Within HSE06, CaAuF5 [P-1] is found to have a Debye temperature from elastic constants of 192.0 K. TaZnAl2 [I4/mmm] was studied in vdW-DF3-opt2, where its Debye temperature from elastic constants equals 438.3 K. Within r²SCAN, Al3Te2Se2 [C2/m] (with the lattice vectors of Sc3Te2Se2) is found to have a Debye temperature from elastic constants of 229.7 K. gamma-molybdenum monocarbide [P-6m2] was studied in HSE06, where its Debye temperature from elastic constants equals 850.9 K. As measured, MoC (phase not stated) has a Debye temperature of 620 K. IrCo [Pm-3m] was studied in r²SCAN (remark: not the ground state), where its Debye temperature from elastic constants equals 349.9 K. Within r²SCAN, LaAgOSe [P4/nmm] is found to have a Debye temperature from elastic constants of 277.8 K. Within PET-OMat-S (machine-learned potential), Ti4PdCu [Cmmm] is found to have a Debye temperature from elastic constants of 322.5 K. Ni2CuTi5 [Imm2] was studied in PBEsol, where its Debye temperature from elastic constants equals 295.2 K. TiTaRh5Pt [Pmm2] (with the lattice vectors of TiTaCo5Pt) was studied in r²SCAN, where its Debye temperature from elastic constants equals 586.8 K. NiAg2CuSn4 [C2/m] was studied in PBEsol, where its Debye temperature from elastic constants equals 250.8 K. HfGeO4 (hafnium germanate) [I41/amd] was studied in PBEsol, where its Debye temperature from elastic constants equals 508.2 K. Al5Ga3N4As4 [Cm] was studied in r²SCAN, where its Debye temperature from elastic constants equals 422.8 K. Within MACE-MPA-0 (machine-learned potential), Mo2GaC [C2/m] is found to have a Debye temperature from elastic constants of 369.7 K. BaNiPb2 [Cmcm] was studied in HSE06, where its Debye temperature from elastic constants equals 177.8 K. Within r²SCAN, Gd3ZrO [P-4m2] is found to have a Debye temperature from elastic constants of 249.0 K. ZrSi3C4 [Amm2] (with the lattice vectors of TiSi3C4) was studied in GFN1-xTB (tight binding), where its Debye temperature from elastic constants equals 582.5 K.